r²SCAN gives In5GaN5As in P3m1, trigonal a mass density of 6.580 g/cm^3, a mean nearest-neighbour (NN) spacing of 2.147 Å, a lattice parameter a of 3.563 Å, a c lattice constant of 18.11 Å and a mean distance d_avg of the 4 nearest atoms from the N site of 2.153 Å.